First-principles data

## TlCu3S2 [P-3m1]
GGA-PBEsol results
bulk modulus: 23 GPa

## Al2InPSb2 [P3m1]
HSE results
remark: doubtful: it includes the strain energy of another functional's geometry
ΔEf: -0.26 eV per atom

## AlB2-type BaGa2 [P6/mmm]
GGA-PBEsol results
phonon-induced electrical resistivity parallel to the basal plane at 300 K: 94.94 μΩ-cm
e-ph resistivity at 300 K (I ∥ c): 219.7 μΩ-cm
λe-ph: 0.683
electron mean free path at 300 K: 2.743 nm

## Al2Pt5Zn [Cmmm]
GGA-PBEsol results
lowest zone-center optical phonon frequency (negative if imaginary): 40.53 cm⁻¹
λe-ph: 0.163
electron mean free path at 300 K: 18.48 nm

## AgGa2Ge5 [Fmmm]
GGA-PBEsol results
remark: doubtful
length of lattice vector b: 8.188 Å

## Cd3SeTe5Zn3 [P3m1], under 0.5 GPa pressure
r²SCAN results
mean atomic volume: 30.5 A^3/atom

## TlInZnSiTe4 [I222], +1% uniaxial strain along [100]
r²SCAN results
E_strain: 0.522 meV/atom
longitudinal stress in uniaxial tension (+) or compression (−): 0.541 GPa

## monoclinic Cu2SiS3 [Cc], +3% biaxial strain in the (001) plane
r²SCAN results
E_strain: 16.50 meV/atom
mean in-plane stress (negative in compression): 4.831 GPa

## CaGeK2O4 [I-4]
SevenNet-l3i5 (machine-learned potential) results
mean atomic volume: 18.4 A^3/atom

## AlGaO2 [R-3m], ε_[1-100] = +1.2%, uniaxial
AM05 results
mean atomic volume: 10.5 A^3/atom

## Hf3TiCN2 [I4mm]
SG4 results
mean atomic volume: 12.7 A^3/atom

## CsRbSc2Se4 [P-6m2]
PET-MAD-S 1.6 (machine-learned potential) results
elastic stiffness c44: 25.71 GPa
ν (Hill average): 0.231
longitudinal wave velocity of the polycrystalline aggregate: 4.087 km s⁻¹
transverse elastic wave velocity in the polycrystal: 2.418 km s⁻¹
ΘD (elastic): 261.3 K

## IrNi [Pmmn], using the IrRh cell parameters
HSE results
electronic DOS in a window of about ±0.2 eV centered on the Fermi energy: 0.717 states/eV per atom
mean magnitude of the group velocity on the Fermi surface: 3.981 10⁵ m/s

## NiPd2Zn [Fm-3m]
GGA-PBEsol results
elastic stiffness c12: 179.1 GPa
elastic stiffness c44: 115.8 GPa
largest local spin magnetic moment μ_spin: 0.455 μ_B
direction-averaged ωp: 4.063 eV
direction-averaged ρλ: 10.98 10⁻¹⁶ Ω m²
ν (Hill average): 0.381

## Al4P3As [I-42m], +2.4% uniaxial strain along [001], other dimensions held
WC results
calculated smallest direct gap: 1.522 eV

## BiFTe [P3m1]
r2SCAN+D3(BJ) results
lowest zone-center optical phonon frequency (negative if imaginary): 74.01 cm⁻¹